Relaxed structures from a DFT study of these cases:
- a regular As-As bond with added H near the interface of Al2O3 on As-terminated In0.5Ga0.5As(001)
- a regular As-As bond near the interface of Al2O3 on As-terminated In0.5Ga0.5As(001)

They can include metastable forms and reference structures, such as a clean host or a free molecule. Learned potentials proposed many of the starting structures, and made any amorphous part.

A periodic cell (Al58As56Ga24H5In24O81, charge -1), relaxed in r2SCAN:
248
Lattice="11.849 0 0 0 11.7451 0 -0.5169 -0.4714 31.2563" pbc="T T T"
As 7.921 2.131 0.22
As 4.078 4.635 0.207
As 7.81 7.207 0.208
As 10.416 10.584 0.166
H 5.131 5.734 0.341
As 1.937 1.588 0.36
As 10.697 4.854 0.414
As 0.674 6.575 0.526
As 3.539 9.4 0.641
In 5.864 8.672 1.528
In -0.003 2.797 1.603
Ga 8.862 0.014 1.693
In 5.733 2.912 1.676
In 11.573 8.814 1.732
Ga 2.776 11.501 1.667
Ga 2.623 5.723 1.904
Ga 8.989 5.821 1.901
As 4.215 1.306 3.127
As 7.417 10.196 3.068
As 10.169 1.47 3.188
As 7.398 4.355 3.172
As 4.224 7.203 3.169
As 1.422 10.136 3.259
As 1.447 4.16 3.353
As 10.149 7.354 3.39
Ga 8.749 2.872 4.645
Ga 2.864 8.684 4.643
In 5.844 11.643 4.605
Ga 2.911 2.757 4.701
In 5.761 5.75 4.694
In 11.745 5.764 4.728
Ga 8.702 8.785 4.706
In 11.685 11.643 4.67
As 7.415 1.362 6.122
As 7.346 7.269 6.149
As 4.22 10.185 6.109
As 1.484 1.327 6.153
As 4.223 4.242 6.188
As 10.09 4.321 6.165
As 1.508 7.24 6.161
As 10.095 10.202 6.182
Ga 8.749 -0.083 7.621
In 5.821 2.785 7.642
In 11.721 2.825 7.584
Ga 2.833 5.737 7.598
Ga 8.719 5.801 7.607
In 5.767 8.723 7.634
In 11.714 8.694 7.609
Ga 2.842 11.606 7.607
As 4.198 1.324 9.109
As 10.123 1.365 9.075
As 1.454 4.297 9.076
As 7.379 4.316 9.098
As 4.177 7.203 9.072
As 10.091 7.242 9.097
As 1.47 10.154 9.095
As 7.384 10.196 9.095
In -0.139 -0.111 10.543
Ga 2.82 2.823 10.528
Ga 8.765 2.841 10.52
In 11.661 5.723 10.545
Ga 2.81 8.639 10.54
In 5.801 -0.119 10.607
In 5.74 5.75 10.573
Ga 8.734 8.729 10.565
As 1.427 1.403 12
As 7.407 1.426 12.026
As 1.401 7.187 12.008
As 7.341 7.241 12.013
As 4.216 10.068 11.998
As 10.122 10.19 12.046
As 10.11 4.229 12.057
As 4.158 4.259 12.063
Ga 2.824 -0.144 13.307
Ga 8.684 5.725 13.411
Ga 8.796 -0.005 13.483
Ga 2.7 5.684 13.484
In -0.158 8.666 13.509
In -0.139 2.802 13.604
In 5.821 2.852 13.558
In 5.781 8.65 13.597
As 4.162 1.258 14.798
As 1.455 10.262 14.824
As 4.032 7.126 14.94
As 9.996 7.154 14.881
As 7.446 10.281 14.892
As 1.412 4.259 15.149
As 7.34 4.431 15.063
As 10.151 1.355 15.154
Ga 8.81 8.793 16.324
Ga 2.871 8.866 16.279
In 5.652 -0.197 16.366
Ga 2.799 2.528 16.417
Ga 8.714 2.939 16.471
In 11.542 5.788 16.492
In -0.071 -0.227 16.618
In 5.535 5.726 16.584
As 0.777 7.979 17.509
As 6.604 7.98 17.517
H 8.436 0.337 17.744
As 2.129 0.593 17.802
As 7.329 1.374 17.767
As 4.563 3.523 17.773
As 10.667 9.471 17.942
As 4.691 9.613 17.871
As 9.98 4.514 18.244
H 1.107 7.693 18.961
Al 2.986 3.953 19.438
O 1.381 4.66 19.742
O 9.581 -0.264 19.751
O 6.859 5.89 19.824
Al -0.188 3.733 19.859
Al 6.9 7.837 19.915
O -0.023 1.944 19.974
Al 8.615 5.703 19.976
Al 1.557 1.045 20.099
Al 7.447 1.739 20.197
O 6.92 9.604 20.209
O 4.492 0.355 20.317
O 8.755 7.476 20.411
Al 10.383 1.027 20.508
O 9.121 2.319 20.52
Al 8.307 10.66 20.54
O 3.793 5.165 20.561
Al 5.594 10.814 20.613
O 2.72 2.501 20.658
O 6.081 2.795 20.702
Al 4.48 1.969 20.757
O 7.097 0.162 20.946
Al 5.452 5.74 20.875
Al 2.095 5.846 21.033
O 5.426 7.507 21.081
O 1.132 -0.134 21.302
O 2.6 7.522 21.407
O 11.115 3.87 21.575
O 8.717 4.95 21.604
O 0.35 6.396 21.585
Al 9.826 8.235 21.673
O -0.334 8.893 21.87
O 9.104 9.857 21.899
Al 9.316 3.314 22.01
Al 4.115 8.308 22.009
O 4.7 10.026 22.005
O 10.486 0.706 22.281
O 6.22 5.123 22.401
Al 1.05 7.841 22.411
Al 0.626 10.399 22.402
O 4.393 2.657 22.489
Al 6.161 3.322 22.458
O 1.947 4.762 22.485
O 7.774 2.534 22.635
Al 0.146 4.996 22.618
Al 2.685 3.199 22.72
Al 7.908 5.894 22.926
O 9.277 7.153 23.002
O 1.891 9.376 23.068
Al 11.39 1.814 23.34
O 1.212 2.414 23.285
Al 9.71 10.815 23.259
Al 4.761 10.961 23.574
O 5.861 0.734 23.732
O 10.077 2.97 23.658
O 4.08 7.699 23.707
O 11.391 10.728 23.861
O 8.44 0.005 24.019
Al 7.443 1.466 24.014
O 3.504 0.496 24.092
O 1.219 7.235 24.092
O 7.075 7.059 24.212
O 6.102 3.132 24.301
O 11.393 5.155 24.297
Al 4.603 1.929 24.417
O 8.296 4.84 24.383
O 6.099 9.997 24.368
O 9.026 9.433 24.539
O 3.198 3.308 24.586
Al 8.788 7.709 24.638
Al 2.552 8.525 24.584
Al 5.376 7.165 24.767
O 3.724 9.95 24.846
Al 9.934 4.25 24.893
O -0.048 1.401 25.021
Al 7.674 10.434 24.98
Al 6.667 4.599 25.11
Al 1.498 2.413 25.18
O 5.113 5.459 25.245
Al 0.819 5.981 25.332
Al -0.154 -0.28 25.447
Al 2.987 -0.302 25.662
O 7.859 1.63 25.814
Al 3.598 4.611 25.794
O 2.499 5.917 25.933
O 9.523 6.982 25.996
Al 5.273 9.825 25.991
O 1.327 10.762 26.015
O 2.438 1.321 26.225
O 4.901 1.974 26.237
O 0.957 3.769 26.163
O 5.277 8.064 26.289
O 2.19 8.438 26.339
O 9.836 3.41 26.439
O 10.311 0.023 26.528
Al 9.477 1.623 26.64
O 7.052 10.203 26.606
O 6.801 4.059 26.748
Al 6.513 2.302 26.76
O 4.392 11.125 26.849
O 0.284 6.669 26.882
Al 10.6 7.512 27.251
O 11.122 9.225 27.308
O 3.469 3.852 27.428
Al 1.111 9.552 27.397
Al 3.453 2.038 27.511
Al 2.117 6.966 27.484
Al 1.071 3.681 27.927
Al 5.181 7.587 28.024
Al 10.56 10.778 28.074
Al 9.664 3.69 28.298
Al 6.728 4.818 28.343
O 3.807 6.506 28.259
O 6.571 6.551 28.344
Al 7.599 10.003 28.294
O 9.325 1.933 28.394
O 6.831 1.996 28.42
O 1.781 2.126 28.504
O 8.314 8.466 28.494
O 0.387 11.116 28.487
O 8.932 11.142 28.637
Al 4.694 11.226 28.623
O 11.326 4.095 28.652
O 8.439 4.887 28.745
O 1.651 5.285 28.691
O 1.746 8.413 28.686
O 4.676 9.133 28.736
O 10.315 6.734 28.841
O 4.387 1.338 28.885
Al 3.584 4.867 28.981
O 6.46 11.166 29.031
Al 8.41 6.827 29.103
O 2.919 10.999 29.101
Al 7.924 0.802 29.224
O 5.372 4.082 29.188
Al 1.535 0.469 29.328
Al -0.126 5.695 29.406
Al 3.051 9.253 29.577
Al 5.614 2.347 29.711
H 6.413 5.578 31.039
H 8.799 9.138 31.027

A periodic cell (Al58As56Ga24H5In24O81, charge +1), relaxed in r2SCAN:
248
Lattice="11.849 0 0 0 11.7451 0 -0.5169 -0.4714 31.2563" pbc="T T T"
As 8.016 2.203 0.172
As 4.1 4.655 0.189
As 7.811 7.214 0.213
H 5.188 5.7 0.339
As 1.026 0.849 0.394
As 10.703 4.878 0.412
As 0.722 6.543 0.48
As 3.507 9.349 0.641
As 10.981 10.978 0.575
In 5.867 8.675 1.522
Ga 8.806 0.261 1.687
In 5.791 2.962 1.66
In 11.749 2.911 1.775
In -0.008 8.718 1.817
Ga 2.775 11.385 1.776
Ga 2.682 5.763 1.899
Ga 9 5.855 1.902
As 4.183 1.34 3.015
As 7.486 10.242 2.961
As 7.431 4.379 3.186
As 4.265 7.215 3.193
As 10.159 1.5 3.307
As 1.518 4.203 3.353
As 10.172 7.403 3.359
As 1.485 10.115 3.432
In 5.847 11.655 4.519
Ga 2.932 2.759 4.712
Ga 8.725 2.909 4.729
In 5.79 5.758 4.726
In 11.753 5.792 4.728
Ga 8.734 8.835 4.694
Ga 2.949 8.652 4.751
In 11.698 11.655 4.768
As 7.372 1.362 6.108
As 7.38 7.307 6.126
As 4.292 10.214 6.114
As 1.517 1.356 6.172
As 4.244 4.239 6.186
As 10.113 4.355 6.176
As 1.523 7.227 6.185
As 10.094 10.205 6.211
Ga 8.733 -0.067 7.63
In -0.11 2.852 7.614
Ga 2.848 5.727 7.621
Ga 8.742 5.837 7.619
In -0.115 8.695 7.642
Ga 2.883 11.622 7.622
In 5.825 2.792 7.676
In 5.814 8.74 7.659
As 4.213 1.333 9.129
As 10.124 1.379 9.059
As 1.472 4.309 9.096
As 7.395 4.34 9.085
As 4.2 7.213 9.056
As 10.106 7.256 9.113
As 1.496 10.173 9.085
As 7.404 10.215 9.117
In -0.13 -0.097 10.54
Ga 8.776 2.86 10.521
Ga 2.831 8.648 10.539
In 5.816 -0.108 10.638
Ga 2.832 2.831 10.552
In -0.175 5.737 10.57
In 5.755 5.765 10.58
Ga 8.754 8.747 10.59
As 1.432 1.41 11.999
As 7.424 1.446 12.026
As 1.419 7.208 12.004
As 7.354 7.254 12.013
As 4.228 10.07 12
As 10.143 10.205 12.049
As 10.119 4.236 12.057
As 4.175 4.272 12.062
Ga 2.83 -0.14 13.306
Ga 8.695 5.736 13.415
Ga 8.81 0.011 13.488
Ga 2.713 5.698 13.485
In -0.14 8.679 13.519
In -0.131 2.809 13.612
In 5.835 2.866 13.566
In 5.794 8.655 13.61
As 4.17 1.267 14.786
As 1.47 10.274 14.827
As 4.043 7.134 14.94
As 10.009 7.165 14.877
As 7.456 10.293 14.888
As 1.422 4.274 15.138
As 7.35 4.445 15.062
As 10.16 1.363 15.155
Ga 8.823 8.805 16.323
Ga 2.879 8.871 16.282
In 5.654 -0.19 16.359
Ga 2.807 2.542 16.403
Ga 8.722 2.949 16.469
In 11.552 5.798 16.492
In -0.061 -0.219 16.62
In 5.542 5.732 16.589
As 0.789 7.984 17.506
As 6.614 7.986 17.509
H 8.436 0.342 17.733
As 2.144 0.609 17.788
As 7.329 1.38 17.751
As 4.57 3.524 17.766
As 10.68 9.478 17.941
As 4.701 9.62 17.866
As 9.984 4.513 18.23
H 1.123 7.7 18.957
Al 2.983 3.942 19.428
O 9.571 -0.279 19.74
O 1.379 4.646 19.74
Al -0.192 3.722 19.847
O 6.852 5.88 19.816
Al 6.894 7.827 19.907
O -0.034 1.933 19.959
Al 8.61 5.694 19.957
Al 1.55 1.041 20.082
Al 7.434 1.731 20.178
O 6.907 9.592 20.208
O 4.469 0.34 20.328
O 8.748 7.465 20.398
Al 10.372 1.017 20.49
O 9.108 2.307 20.511
Al 8.292 10.65 20.525
O 3.789 5.148 20.56
Al 5.581 10.802 20.604
O 2.711 2.497 20.672
O 6.068 2.784 20.702
Al 4.47 1.955 20.76
O 7.084 0.155 20.931
Al 5.446 5.727 20.866
Al 2.096 5.828 21.03
O 5.423 7.493 21.08
O 1.116 -0.137 21.281
O 2.598 7.507 21.402
O 11.115 3.845 21.573
O 8.715 4.939 21.586
O 0.348 6.377 21.583
Al 9.812 8.225 21.658
O -0.342 8.876 21.841
O 9.089 9.846 21.887
Al 9.307 3.302 21.997
Al 4.112 8.298 21.999
O 4.698 10.016 22.012
O 10.468 0.698 22.271
O 6.213 5.112 22.399
Al 1.045 7.834 22.383
Al 0.615 10.384 22.363
O 4.385 2.641 22.5
Al 6.151 3.312 22.455
O 1.947 4.747 22.491
O 7.765 2.53 22.635
Al 0.148 4.974 22.608
Al 2.669 3.172 22.693
Al 7.899 5.878 22.9
O 9.246 7.148 22.993
O 1.889 9.378 23.041
Al 9.698 10.819 23.225
Al 11.383 1.81 23.317
O 1.208 2.391 23.288
Al 4.753 10.959 23.573
O 5.849 0.73 23.733
O 10.072 2.963 23.651
O 4.065 7.701 23.708
O 11.377 10.697 23.824
O 8.431 -0.012 24.015
Al 7.439 1.448 23.993
O 3.492 0.495 24.12
O 1.205 7.258 24.08
O 7.045 7.015 24.239
O 6.086 3.135 24.31
O 11.404 5.147 24.297
Al 4.595 1.928 24.409
O 8.292 4.831 24.358
O 6.09 10.001 24.387
O 9.012 9.408 24.548
O 3.177 3.27 24.603
Al 8.758 7.687 24.631
Al 2.545 8.535 24.552
Al 5.345 7.156 24.778
Al 9.927 4.257 24.866
O 3.716 9.948 24.857
O -0.067 1.377 25.005
Al 7.675 10.421 24.986
Al 6.651 4.631 25.076
Al 1.495 2.372 25.186
O 5.07 5.451 25.26
Al 0.797 6.026 25.303
Al -0.166 -0.309 25.39
Al 2.975 -0.317 25.671
O 7.864 1.635 25.788
Al 3.567 4.576 25.793
O 2.455 5.871 25.936
O 9.489 6.95 25.994
Al 5.264 9.827 25.995
O 1.306 10.73 25.985
O 4.894 1.959 26.248
O 0.941 3.67 26.217
O 2.407 1.283 26.288
O 5.263 8.067 26.303
O 2.183 8.404 26.313
O 9.834 3.425 26.415
O 10.277 -0.002 26.463
Al 9.496 1.634 26.569
O 7.057 10.198 26.627
Al 6.52 2.325 26.715
O 6.803 4.082 26.721
O 0.269 6.654 26.888
O 4.364 11.1 26.887
Al 10.575 7.485 27.228
O 11.096 9.195 27.251
Al 1.083 9.497 27.332
O 3.437 3.814 27.449
Al 3.473 2.002 27.518
Al 2.116 6.942 27.462
Al 1.07 3.627 27.958
Al 5.173 7.594 28.031
Al 10.533 10.759 27.958
Al 9.66 3.687 28.25
O 9.34 1.917 28.338
Al 6.733 4.834 28.312
O 3.802 6.502 28.25
Al 7.603 10.005 28.312
O 6.842 2.005 28.385
O 6.577 6.569 28.354
O 0.349 11.072 28.438
O 1.765 2.077 28.636
O 8.332 8.486 28.576
O 11.316 4.077 28.664
O 8.439 4.878 28.744
O 1.649 5.261 28.694
O 1.731 8.411 28.661
O 8.968 11.12 28.675
Al 4.698 11.209 28.651
O 10.309 6.729 28.834
O 4.658 9.137 28.772
O 4.398 1.326 28.913
Al 3.582 4.863 28.961
O 6.475 11.179 29.048
Al 8.409 6.823 29.109
Al 7.961 0.821 29.165
O 5.382 4.089 29.169
O 2.904 11.018 29.188
Al 1.472 0.401 29.29
Al -0.116 5.696 29.344
Al 3.02 9.245 29.576
Al 5.634 2.358 29.666
H 10.276 10.072 30.397
H 6.44 5.575 31.025

A periodic cell (Al58As56Ga24H5In24O81, charge -1), relaxed in r2SCAN:
248
Lattice="11.849 0 0 0 11.7451 0 -0.5169 -0.4714 31.2563" pbc="T T T"
As 10.274 10.454 0.133
As 7.951 2.163 0.205
As 4.074 4.635 0.2
As 7.799 7.186 0.199
As 1.122 0.88 0.293
As 10.747 4.894 0.423
H 5.174 5.672 0.356
As 0.711 6.625 0.536
As 3.56 9.393 0.647
In 5.889 8.69 1.53
In 0.08 2.853 1.602
Ga 8.909 0.034 1.699
In 5.769 2.909 1.665
In 11.568 8.843 1.745
Ga 2.751 11.492 1.654
Ga 2.657 5.777 1.901
Ga 9.004 5.829 1.893
As 4.178 1.327 3.064
As 7.431 10.223 3.063
As 10.2 1.518 3.175
As 7.409 4.361 3.169
As 4.253 7.224 3.18
As 1.431 10.127 3.278
As 1.495 4.201 3.351
As 10.147 7.364 3.391
Ga 8.748 2.861 4.64
In 5.809 11.647 4.562
Ga 2.917 2.763 4.699
In 5.772 5.75 4.697
In 11.737 5.767 4.72
Ga 2.862 8.678 4.657
Ga 8.7 8.799 4.705
In 11.684 11.659 4.653
As 1.486 1.334 6.144
As 7.388 1.358 6.097
As 7.351 7.277 6.147
As 4.217 10.194 6.103
As 4.231 4.243 6.187
As 10.087 4.32 6.157
As 1.505 7.23 6.162
As 10.098 10.214 6.172
Ga 8.738 -0.076 7.601
In -0.126 2.831 7.578
In 5.827 2.787 7.642
Ga 2.834 5.735 7.597
Ga 8.725 5.808 7.6
In 5.769 8.733 7.626
In 11.716 8.703 7.6
Ga 2.844 11.616 7.602
As 4.2 1.33 9.106
As 10.117 1.369 9.059
As 1.456 4.298 9.074
As 7.383 4.323 9.091
As 4.179 7.21 9.062
As 10.096 7.249 9.09
As 1.472 10.162 9.086
As 7.386 10.203 9.088
In -0.142 -0.103 10.531
Ga 2.823 2.827 10.526
Ga 8.769 2.847 10.512
In 11.665 5.731 10.539
Ga 2.812 8.646 10.531
In 5.805 -0.113 10.602
In 5.744 5.758 10.564
Ga 8.738 8.736 10.558
As 1.427 1.407 11.992
As 7.412 1.433 12.019
As 10.114 4.234 12.049
As 1.405 7.194 12.001
As 7.345 7.247 12.005
As 4.22 10.073 11.991
As 10.125 10.196 12.039
As 4.163 4.266 12.056
Ga 2.828 -0.138 13.299
Ga 8.69 5.731 13.403
Ga 8.8 0.002 13.476
Ga 2.705 5.692 13.477
In -0.153 8.674 13.501
In -0.134 2.809 13.598
In 5.828 2.86 13.551
In 5.787 8.658 13.59
As 4.169 1.264 14.789
As 1.461 10.268 14.816
As 4.038 7.134 14.931
As 10.002 7.16 14.873
As 7.451 10.289 14.886
As 10.156 1.362 15.148
As 1.418 4.266 15.141
As 7.347 4.438 15.056
Ga 8.816 8.799 16.316
Ga 2.879 8.874 16.272
In 5.658 -0.19 16.361
Ga 2.808 2.536 16.409
Ga 8.721 2.946 16.467
In 11.549 5.797 16.485
In -0.064 -0.22 16.609
In 5.542 5.735 16.575
As 0.784 7.986 17.502
As 6.612 7.986 17.512
H 8.443 0.345 17.741
As 2.137 0.599 17.79
As 7.335 1.382 17.764
As 4.573 3.535 17.762
As 10.674 9.478 17.933
As 4.699 9.618 17.865
As 9.991 4.522 18.241
H 1.113 7.7 18.954
Al 3.002 3.958 19.435
O 9.598 -0.253 19.748
O 1.397 4.668 19.742
O 6.871 5.898 19.822
Al -0.174 3.747 19.857
Al 6.913 7.845 19.91
O -0.012 1.959 19.966
Al 8.628 5.71 19.973
Al 1.568 1.06 20.085
Al 7.459 1.748 20.195
O 6.934 9.614 20.201
O 4.508 0.36 20.318
O 8.768 7.483 20.405
Al 10.398 1.04 20.505
O 9.132 2.329 20.52
Al 8.324 10.668 20.532
O 2.736 2.505 20.64
O 3.809 5.171 20.558
Al 5.614 10.823 20.618
O 6.09 2.798 20.706
Al 4.488 1.972 20.764
O 7.116 0.17 20.945
Al 5.466 5.748 20.874
Al 2.114 5.85 21.032
O 5.441 7.516 21.08
O 1.136 -0.119 21.287
O 2.618 7.529 21.395
O 11.132 3.88 21.576
O 8.73 4.958 21.602
O 0.369 6.4 21.587
Al 9.838 8.24 21.667
O -0.319 8.899 21.847
O 9.116 9.862 21.892
Al 9.331 3.323 22.012
Al 4.129 8.319 22.005
O 4.721 10.035 22.009
O 10.497 0.721 22.279
O 6.232 5.13 22.4
Al 1.069 7.858 22.388
Al 0.636 10.41 22.383
O 4.399 2.667 22.492
Al 6.172 3.329 22.46
O 1.97 4.774 22.491
O 7.789 2.546 22.639
Al 0.168 4.999 22.621
Al 2.699 3.213 22.746
Al 7.919 5.897 22.924
O 9.282 7.161 22.999
O 1.916 9.397 23.04
Al 11.406 1.825 23.337
O 1.224 2.429 23.291
Al 9.718 10.819 23.25
Al 4.777 10.973 23.577
O 5.873 0.748 23.724
O 10.098 2.987 23.661
O 4.087 7.71 23.703
O 11.398 10.717 23.841
O 8.451 0.008 24.015
Al 7.459 1.47 24.009
O 3.518 0.508 24.106
O 1.222 7.283 24.079
O 7.079 7.055 24.219
O 6.109 3.144 24.303
O 11.42 5.169 24.305
Al 4.618 1.936 24.424
O 8.308 4.846 24.381
O 6.115 10.014 24.373
O 9.036 9.434 24.537
O 3.207 3.301 24.602
Al 8.795 7.71 24.638
Al 2.563 8.556 24.573
Al 5.377 7.168 24.768
O 3.744 9.96 24.845
Al 9.951 4.266 24.898
O -0.028 1.381 25.005
Al 7.692 10.441 24.986
Al 6.673 4.615 25.107
Al 1.508 2.39 25.202
O 5.107 5.463 25.249
Al 0.811 6.059 25.315
Al -0.143 -0.297 25.428
Al 3.003 -0.302 25.67
O 7.875 1.637 25.805
Al 3.592 4.61 25.803
O 2.473 5.899 25.927
O 9.538 6.976 25.99
Al 5.292 9.83 25.994
O 1.345 10.736 25.965
O 4.915 1.97 26.243
O 0.956 3.7 26.212
O 2.445 1.304 26.263
O 5.288 8.069 26.289
O 2.212 8.427 26.33
O 9.846 3.418 26.438
O 10.321 0.022 26.506
Al 9.495 1.627 26.631
O 7.071 10.202 26.611
O 6.81 4.068 26.743
Al 6.53 2.31 26.751
O 0.285 6.692 26.883
O 4.402 11.116 26.865
Al 10.592 7.519 27.264
O 11.13 9.226 27.294
O 3.48 3.848 27.436
Al 1.123 9.548 27.374
Al 3.474 2.033 27.532
Al 2.118 6.962 27.488
Al 1.081 3.662 27.959
Al 5.186 7.589 28.022
Al 10.589 10.785 28.053
O 3.813 6.503 28.247
Al 9.676 3.69 28.292
Al 6.739 4.825 28.339
O 6.579 6.557 28.343
Al 7.632 9.996 28.295
O 9.349 1.931 28.386
O 6.857 1.991 28.405
O 0.435 11.119 28.413
O 8.352 8.455 28.475
O 1.822 2.125 28.58
O 8.961 11.146 28.62
Al 4.72 11.221 28.638
O 11.334 4.083 28.676
O 8.449 4.884 28.746
O 1.655 5.283 28.698
O 1.762 8.425 28.676
O 4.687 9.131 28.744
O 10.326 6.725 28.85
O 4.422 1.336 28.897
Al 3.593 4.868 28.98
O 6.49 11.157 29.037
Al 8.421 6.823 29.112
O 2.951 11.014 29.148
Al 7.95 0.799 29.215
O 5.388 4.082 29.185
Al 1.55 0.46 29.347
Al -0.125 5.684 29.43
Al 3.061 9.256 29.583
Al 5.654 2.351 29.703
H 6.404 5.546 31.044
H 8.572 9.013 31.251

A periodic cell (Al58As56Ga24H5In24O81, charge -1), relaxed in r2SCAN:
248
Lattice="11.849 0 0 0 11.7451 0 -0.5169 -0.4714 31.2563" pbc="T T T"
H 9.072 9.318 0.035
As 7.569 6.912 0.062
As 7.976 2.163 0.202
As 4.147 4.676 0.216
As 1.091 0.84 0.291
H 5.332 5.659 0.277
As 10.867 5.008 0.423
As 0.878 6.683 0.544
As 10.085 10.293 0.607
As 3.633 9.427 0.65
In 6.004 8.621 1.389
In 0.122 2.886 1.557
Ga 2.8 11.518 1.628
In 5.785 2.996 1.698
Ga 8.687 0.243 1.794
Ga 8.952 5.926 1.75
In 11.764 8.712 1.928
Ga 2.769 5.796 1.951
As 4.202 1.359 3.054
As 7.395 10.225 3.061
As 10.227 1.577 3.175
As 7.476 4.397 3.169
As 4.328 7.29 3.181
As 1.524 4.218 3.339
As 1.511 10.199 3.328
As 10.113 7.33 3.392
In 5.8 11.662 4.572
In 11.689 -0.046 4.66
Ga 2.936 2.783 4.699
Ga 8.768 2.895 4.66
In 5.812 5.774 4.684
In 11.74 5.758 4.716
Ga 2.916 8.693 4.68
Ga 8.726 8.84 4.7
As 1.506 1.358 6.15
As 7.403 1.37 6.092
As 1.518 7.239 6.145
As 7.382 7.304 6.145
As 4.24 10.213 6.135
As 4.259 4.268 6.175
As 10.108 4.332 6.185
As 10.122 10.238 6.176
Ga 2.855 -0.108 7.616
Ga 8.75 -0.058 7.604
In -0.103 2.844 7.598
In 5.843 2.806 7.636
Ga 2.852 5.75 7.587
Ga 8.746 5.835 7.608
In -0.109 8.714 7.594
In 5.8 8.744 7.638
As 4.217 1.354 9.108
As 10.129 1.383 9.066
As 1.479 4.319 9.078
As 7.397 4.342 9.089
As 4.192 7.224 9.059
As 10.117 7.273 9.094
As 1.483 10.177 9.09
As 7.407 10.221 9.097
In -0.133 -0.093 10.537
Ga 2.838 2.845 10.531
Ga 8.78 2.864 10.513
In -0.17 5.747 10.541
Ga 2.827 8.66 10.531
In 5.817 -0.095 10.604
In 5.753 5.771 10.564
Ga 8.755 8.753 10.566
As 1.437 1.421 11.992
As 7.423 1.449 12.021
As 10.125 4.251 12.049
As 1.418 7.21 12.002
As 7.356 7.26 12.005
As 4.232 10.088 11.99
As 10.136 10.21 12.05
As 4.175 4.282 12.062
Ga 2.835 -0.126 13.298
Ga 8.697 5.744 13.406
Ga 8.807 0.017 13.482
Ga 2.713 5.706 13.48
In -0.143 8.682 13.507
In -0.129 2.82 13.599
In 5.836 2.871 13.555
In 5.796 8.669 13.59
As 4.174 1.274 14.788
As 1.469 10.28 14.816
As 4.046 7.148 14.93
As 10.009 7.17 14.877
As 7.457 10.3 14.889
As 1.421 4.279 15.14
As 7.353 4.45 15.059
As 10.16 1.375 15.151
Ga 8.822 8.81 16.32
Ga 2.883 8.883 16.273
In 5.659 -0.181 16.362
Ga 2.811 2.55 16.404
Ga 8.721 2.957 16.472
In 11.551 5.802 16.492
In -0.06 -0.211 16.607
In 5.541 5.743 16.575
As 0.79 7.993 17.502
As 6.615 7.992 17.513
H 8.438 0.355 17.743
As 2.139 0.612 17.786
As 7.33 1.392 17.763
As 4.572 3.545 17.76
As 10.682 9.488 17.936
As 4.703 9.625 17.865
As 9.985 4.524 18.242
H 1.124 7.712 18.954
Al 2.991 3.944 19.433
O 9.581 -0.264 19.745
O 1.385 4.653 19.739
O 6.857 5.887 19.819
Al -0.187 3.734 19.855
Al 6.899 7.834 19.912
O -0.028 1.945 19.962
Al 8.613 5.701 19.977
Al 1.554 1.048 20.081
Al 7.437 1.741 20.197
O 6.919 9.601 20.209
O 4.486 0.343 20.33
O 8.754 7.473 20.407
Al 10.378 1.031 20.501
O 9.112 2.32 20.516
Al 8.307 10.658 20.53
O 2.721 2.492 20.641
O 3.793 5.156 20.559
Al 5.596 10.808 20.62
O 6.064 2.786 20.71
Al 4.468 1.954 20.78
O 7.098 0.16 20.94
Al 5.45 5.735 20.869
Al 2.099 5.834 21.031
O 5.424 7.503 21.075
O 1.122 -0.136 21.277
O 2.603 7.513 21.396
O 11.114 3.866 21.572
O 8.711 4.949 21.606
O 0.353 6.387 21.58
Al 9.821 8.228 21.672
O -0.334 8.883 21.846
O 9.102 9.852 21.889
Al 9.31 3.312 22.008
Al 4.114 8.302 22.007
O 4.708 10.018 22.015
O 10.477 0.714 22.275
O 6.211 5.12 22.397
Al 1.054 7.841 22.389
Al 0.624 10.392 22.373
O 4.377 2.657 22.5
Al 6.15 3.321 22.466
O 1.947 4.757 22.49
O 7.767 2.534 22.636
Al 0.146 4.99 22.615
Al 2.678 3.198 22.752
Al 7.894 5.889 22.93
O 9.266 7.148 23.003
O 1.898 9.379 23.042
Al 9.699 10.81 23.246
Al 11.383 1.816 23.336
O 1.207 2.403 23.297
Al 4.76 10.96 23.581
O 5.848 0.739 23.713
O 10.075 2.977 23.655
O 4.072 7.691 23.703
O 11.384 10.71 23.827
O 8.435 0.001 24.015
Al 7.43 1.458 24.006
O 3.5 0.493 24.111
O 1.212 7.256 24.077
O 7.061 7.054 24.215
O 6.092 3.129 24.308
O 11.397 5.158 24.297
Al 4.598 1.925 24.43
O 8.282 4.836 24.385
O 6.104 10.021 24.39
O 9.026 9.425 24.535
O 3.186 3.287 24.606
Al 8.779 7.699 24.644
Al 2.548 8.532 24.575
Al 5.36 7.146 24.769
O 3.726 9.942 24.846
Al 9.928 4.261 24.885
O -0.066 1.376 25.014
Al 7.687 10.432 24.999
Al 6.659 4.59 25.134
Al 1.487 2.378 25.202
O 5.094 5.442 25.257
Al 0.798 6.03 25.315
Al -0.159 -0.311 25.41
Al 2.986 -0.32 25.671
O 7.835 1.607 25.808
Al 3.575 4.593 25.811
O 2.461 5.886 25.933
O 9.515 6.962 25.999
Al 5.278 9.814 25.998
O 1.32 10.723 25.967
O 0.932 3.697 26.2
O 2.421 1.287 26.261
O 4.892 1.961 26.252
O 5.252 8.057 26.279
O 2.185 8.41 26.332
O 9.818 3.393 26.41
O 10.27 -0.017 26.465
Al 9.471 1.606 26.588
O 7.079 10.165 26.628
Al 6.507 2.292 26.776
O 6.801 4.04 26.766
O 0.267 6.666 26.877
O 4.397 11.107 26.859
Al 10.575 7.475 27.282
O 11.105 9.192 27.29
O 3.432 3.827 27.439
Al 1.1 9.524 27.37
Al 3.447 2.012 27.536
Al 2.082 6.94 27.498
Al 1.064 3.648 27.952
Al 5.161 7.564 28.01
Al 10.559 10.766 27.988
O 9.322 1.889 28.346
Al 9.646 3.657 28.251
O 3.779 6.489 28.256
O 6.569 6.544 28.25
Al 7.623 9.963 28.321
O 6.832 1.966 28.433
Al 6.721 4.82 28.371
O 0.385 11.103 28.406
O 1.793 2.099 28.575
O 11.301 4.033 28.649
O 8.347 8.439 28.557
Al 4.702 11.191 28.636
O 1.621 5.245 28.727
O 1.735 8.411 28.68
O 4.668 9.12 28.73
O 8.98 11.092 28.693
O 8.44 4.841 28.752
O 4.394 1.305 28.903
O 10.311 6.694 28.874
Al 3.564 4.852 28.987
O 6.484 11.141 29.039
O 2.913 10.991 29.118
Al 7.944 0.775 29.208
O 5.346 4.046 29.155
Al 8.389 6.797 29.185
Al 1.516 0.438 29.333
Al -0.205 5.602 29.496
Al 3.04 9.238 29.578
Al 5.607 2.336 29.707
H 10.26 10.256 30.611
